Computed values

LiVO₃ [R3̄], temperature: 900, bands: hse06, carriers: electrons, doping: 19
functional: strained cells' levels (r2SCAN, without spin-orbit coupling)
electrons' deformation potential: 1.5 eV